PdPtSi₂ (space group Pmc2₁) by DFT (PBEsol) -> density of electronic states g(E) within roughly 0.4 eV on either side of the Fermi level 0.255 states/eV per atom
Bi₃SbSe₃Te₃ (space group Pm) by PET-MAD-S 1.6+D3(BJ) (machine-learned potential) -> G_Hill 17.34 GPa, isotropic Young's modulus in the Voigt–Reuss–Hill (VRH) scheme 44.11 GPa, Voigt-Reuss-Hill Poisson ratio ν_VRH 0.272
TaScLi₂ (space group Pmm2), lithium-site zinc (next to 6 Li, 4 Sc and 2 Ta), 25% Zn by DFT (LDA) -> a-axis lattice constant 2.691 angstrom, b lattice parameter 4.981 angstrom, unit cell dimension c 5.094 angstrom, average bond length at the dopant site (12 nearest neighbors) 2.854 angstrom, relative change in mean atomic volume -4.108 %
cubic BAs by DFT (PBE) -> average ε∞ 9.862, long-wavelength refractive index n∞ averaged over polarisation directions 3.140, signed birefringence (nε − nω) 0.000; vs experiment: refractive index = 3.29 (zincblende, 298 K)
(112̄0)-oriented ZnBe₃S₂Se₂ surface (space group R3m), 5.4 Å film by PET-OMat-S (machine-learned potential) -> E_surf 0.4 J/m²
Sr2CaF6 (space group P-3m1), (11-20) surface, 7.9 Å film by hybrid DFT (HSE06) -> E_vac − E_CBM 0.9 eV
SnPb₄MgS₆ (space group P2/m) by DFT (PBE) (remark: doubtful: the gap is so narrow that the bands may be crossed or inverted) -> calculated energy band gap 0.1 eV
CaMg3Cl8 (space group C2/m) by PBE+D3(BJ) -> bulk modulus B0 20 GPa
(010)-oriented SnMg₂S₃ surface (space group Immm), 8.2 Å film by optB86b-vdW -> E_vac − E_CBM 3.5 eV
(001)-oriented ZnBa₂O₃ surface (space group C2/c), 12.4 Å film by rigid-ion Morse (force field) -> E_surf 0.9 J/m²
PdTeS (space group Pca2₁) by DFT (PBEsol) -> formation energy from the elements -0.3 eV atom⁻¹
MgZn4Te5 (space group R3m) by DFT (PBE) -> average electron effective mass 0.09 m_e
Ce₂O₃, (0001) slab, about 12 Å thick by DFT (PBEsol) -> a-axis lattice constant 3.789 angstrom, average nearest-neighbor distance 2.356 angstrom, geometric thickness (center to center of the outermost atoms) 10.17 angstrom
β-InSe (space group P6₃/mmc), 2D sheet, 2 layers by PBEsol+D3 -> average electron effective mass 0.15 m_e
AlB2-type TaB2 (space group P6/mmm), under +0.75% of biaxial strain in the (0001) plane by DFT (PBE) -> a-axis lattice constant 3.121 angstrom, unit cell dimension c 3.308 angstrom; vs experiment: unstrained TaB2 (AlB2 type, P6/mmm): a = 3.078, c = 3.265 Å
ordered In₀.₂₅Ga₀.₂₅Sc₀.₅N (space group P3m1), neutral antisite gallium on the indium sublattice, 32-atom cell by DFT (r2SCAN) -> average outward relaxation of the first-neighbor shell around the defect -0.157 angstrom, largest host-atom relaxation distance 0.161 angstrom